Simulation summary

CH3C(CH2)(O)C(CH2)CH2(ads) on Ru(10-11) by rev-vdW-DF2 → shortest C-Ru distance (adsorbate C, surface Ru) 2.11 Å, shortest H-Ru distance (adsorbate H, surface Ru) 2.00 Å, shortest O-Ru distance (adsorbate O, surface Ru) 2.01 Å, longest C–C bond in the adsorbed species 1.55 Å, adsorbate C–H bond length 1.15 Å, adsorbate C–O bond length 1.45 Å